Calculated properties

r²SCAN+rVV10 predicts that K₂Pd₃Se₄ (potassium palladium selenide) (Fddd) has a Bader volume averaged over K sites of 22.0 Å3, a Bader volume averaged over Pd sites of 20.5 Å3 and a Bader volume averaged over Se sites of 29.5 Å3.